Calculations on bis(ethylbenzene)molybdenum adsorbed on a full inhibitor layer of butylphosphonic acid (bound by BuPO3H2 + OH* → PC4H10O3* + H2O; 3.4 per nm²), less one molecule per cell, on amorphous SiO2 with 4.1 OH/nm² (1.45 nm² of surface per supercell) with transition-state theory on optB88-vdW//r2SCAN+rVV10 (remark: not checked against measurements; a better pose may have been missed; one patch of a glass that a learned potential made; the slab has a lower form; with estimated vibrations) yield an Arrhenius E_des for intact molecular desorption at 250 °C of 1.20 eV, a log10 of the rate coefficient for molecular desorption in s⁻¹ at 150 °C of 4.1, a log10 of the rate coefficient for molecular desorption in s⁻¹ at 250 °C of 6.8 and a log10 of the rate coefficient for molecular desorption in s⁻¹ at 350 °C of 8.7.